Computed values

When the (11-20) surface plane of ordered Hg₀.₅Zn₀.₅S₀.₅Se₀.₅ in R3m (8.1 Å thick film) is calculated with r2SCAN, the electron affinity is 4.36 eV. We ran mBEEF on the (100) surface plane of ordered Ga₀.₆Al₀.₄P in Imm2 (7.7 Å thick film) and found that its electron affinity is 4.20 eV. When the (11-20) surface plane of ordered Sn₀.₂Ge₀.₈S₀.₂Se₀.₈ in R3m (7.9 Å thick film) is calculated with r2SCAN, the electron affinity is 3.96 eV. When the (100) surface plane of CdHg₂Se₂Te in Cmc2₁ (6.6 Å thick film) is calculated with LDA, the electron affinity is 4.24 eV.